First-principles data

When Ag2ClI [P4mm, #99] is calculated with GFN1-xTB (tight binding) (remark: doubtful: it relaxed to a cell whose proportions differ from the given one's by over 8%; without LO-TO splitting), the highest Γ-point phonon frequency is 187 cm⁻¹. When Al4SbAs2P [P-42m, #111] (in the Ga4SbAs2P lattice) is calculated with revPBE, the calculated energy gap is 0.68 eV. We ran SCAN on intermetallic W3Mo [R-3m, #166] (+2% isotropic strain within the (0001) plane) and found that its calculated energy gap is 0.00 eV. We ran DFT-PBE on AlGaP2 [Pmm2] and found that its atomic volume is 21.1 A^3/atom.